First-principles data

The band of the bend of CH bonded to two C and Hf (mixed with the C-C stretch of CH bonded to two C and Hf; the highest in wavenumber of 5 such; 2 modes per cell) at the reacting site after the step O-Hf(C5H5)(NMe2)(OH)* + H2O → O-Hf(C5H5)(OH)2* + HNMe2 (earlier: HfCp(NMe2)3 binds at O-H and loses NMe2 as HNMe2, then H2O replaces the grafted group's NMe2 with OH, releasing HNMe2) on α-cristobalite SiO2(101) with 4.9 single silanols per nm² (1.6 nm² cell) was studied in rev-vdW-DF2 (remark: such values missed their lab check in r2SCAN+rVV10; the product may have lower forms), where its ω_harm (intensity-weighted mean) equals 1425 cm⁻¹.